DFT results

* Cd3Se2Te(0 1 0) surface [Imm2], 19.8 Å thick: HISS conduction band minimum below the vacuum level 4.20 eV
* Li4HfTi3Rh4Pb4 [P-43m]: LAK m_e* 4.49 m_e